1. beta-Ga₂O₃, defect pair of a Ga-site vacancy and Be on the Ga site (V_Ga–Be_Ga): HSE06 (remark: Be_Ga–v_Ga(0) can rearrange into a lower defect; Be_Ga–v_Ga can rearrange into a lower defect; v_Ga can rearrange into a lower defect) binding energy (positive if they attract) (between neutral defects) 0.72 eV
2. Fe₃Co₄Si (space group I4/mmm), (101) surface plane, terminated by half a plane of Si over Co: r²SCAN moment within spheres of topmost atoms (Fe) 3.17 μB
3. Ag7TaS6 (space group Pc): r²SCAN with HSE06 band edges n type limit below conduction band 0.43 eV
4. BaGa2As2 (space group P21/c), Ge on As's site, site 4e at 0.24 0.68 0.05, in the growth that favours it most: r²SCAN+rVV10 with HSE06 band edges formation energy with Fermi level in mid gap 0.31 eV
5. Cd₂GeP₄ (space group Pnma), (100) surface plane, terminated by Cd₂GeP₂ over 2 P, from the bulk band edges: HSE06 electron affinity 3.99 eV
6. CoCl₂·H₂O (space group Pna2₁), (110) surface plane, terminated by Cl over H, from the bulk band edges: r²SCAN+U+rVV10 ionization potential 7.71 eV
7. K₂Au₂SnS₄ (space group P1̄), Ba on the K site (Ba_K), site 2i at 0.21 0.19 0.58, in the growth that favours it most: r²SCAN+rVV10 with HSE06 band edges formation energy with Fermi level at valence band top (charge +1) -0.81 eV, formation energy with Fermi level at valence band top (charge -1) 3.58 eV
8. cubic ScB₁₂, dilute Al dopant: r²SCAN (remark: it replaces Sc) heat of solution at saturation 2.81 eV, change of volume -0.9 Å³ per solute atom
9. SrPtSi (space group P213), (110) surface, ending in Sr over SrPtSi: r²SCAN surface energy 1.18 J/m²
10. MgP₂ (space group P4₃2₁2), C on the P site (C_P), site 8b at 0.02 0.02 0.63: r²SCAN with HSE06 band edges unpaired electrons (charge +1) 0.00, unpaired electrons (charge 0) 1, unpaired electrons (charge -1) 0.00
11. Cu₆SnWS₈ (space group F4̄3m), Sn-on-W antisite defect (Sn_W): HSE06 transition level above valence band (0/-1) 0.55 eV, transition level below conduction band (0/-1) 1.05 eV, transition level above valence band (-1/-2) 1.10 eV, transition level below conduction band (-1/-2) 0.51 eV
12. tetragonal PbTiO3 (space group P4mm), interstitial Fe: r²SCAN with HSE06 band edges (remark: further charges may be stable) transition level above valence band (+4/+3) 0.28 eV, transition level below conduction band (+4/+3) 2.78 eV, transition level above valence band (+3/+2) 1.38 eV, transition level below conduction band (+3/+2) 1.68 eV, transition level above valence band (+2/+1) 2.20 eV, transition level below conduction band (+2/+1) 0.86 eV
13. Cu₂O₃ (space group Fdd2), O self-interstitial (Oᵢ): r²SCAN with HSE06 band edges transition level above valence band (+1/0) 0.46 eV, transition level below conduction band (+1/0) 1.08 eV
14. BaSi₇N₁₀ (space group Pc), (101̄) surface plane, terminated by half a plane of Si over N: r²SCAN mean surface energy 2.48 J/m², mean tensile surface stress averaged over directions 0.1 N/m
15. CaZn2Sb2 (space group P-3m1), interstitial Sb: r²SCAN+rVV10 with HSE06 band edges (remark: further charges may be stable) transition level above valence band (0/-1) 0.01 eV, transition level below conduction band (0/-1) 0.49 eV
16. BaAgAuBi₂ (space group P2₁/m), (010) surface plane, terminated by BaAgAuBi₂ over BaAgAuBi₂: r²SCAN+rVV10 surface energy 0.68 J/m²